DFT results

According to r2SCAN + spin-orbit coupling, Rb4CdSb2 [No. 166] has a valence-band spin splitting Δv of 0.00 meV, a spin-splitting parameter α of the valence band of 0.00 eV Å, a conduction-band spin splitting Δc of 0.00 meV and a spin-splitting parameter α of the conduction band of 0.00 eV Å.